Calculated properties

When BiCuSnS4 (Imma) is calculated with HSE06+SOC, the S_a (undoped, 300 K) is -346 μV K⁻¹, the S_a (undoped, 600 K) is -190 μV K⁻¹, the S_a (undoped, 900 K) is -146 μV K⁻¹, the S_b (undoped, 300 K) is -196 μV K⁻¹, the S_b (undoped, 600 K) is -85 μV K⁻¹ and the S_b (undoped, 900 K) is -60 μV K⁻¹.
We ran HSE06 hybrid DFT on MnB2S4O16 (P2_1/c) and found that its high-frequency dielectric constant ε_∞ is 2.40, its refractive index is 1.55, its double refraction is 0.024, its reflectance R (hν < E_g) is 0.046 and its electronic polarizability volume is 21.4 Å³ per formula unit.